Compound	System	Functional	Remark	Result
chlorine-terminated germanium (100) in the 2×1 reconstruction (one Cl at each end of every dimer)	recoil ejection of GeCl from the surface, GeCl recoiling as a unit along the outward normal, bound to the surface by 3 Ge–Ge bonds, its Ge initially 2.03 Å below the uppermost atom, 1.28 nm² supercell at 0 K	r2SCAN+rVV10 on r2SCAN geometries	the same calculation in r2SCAN missed its lab check on differences between elements' cohesive energies	frozen-atom removal energy (to take neutral GeCl far away with every atom frozen) 5.09 eV
In6 cluster adsorbed on clean ZrN(100)	best structure from the search, no reaction with the substrate	DFT (PBEsol)	the same calculation in r2SCAN+rVV10 missed its lab check	binding energy per atom against isolated adatoms (positive if bound) 0.44 eV; energy to detach one atom as an isolated adatom 0.55 eV; binding energy per atom against free atoms (positive if bound) 2.80 eV; energy to split into adsorbed clusters of 4 and 2 atoms 0.13 eV; energy to split into adsorbed clusters of 3 and 3 atoms 0.56 eV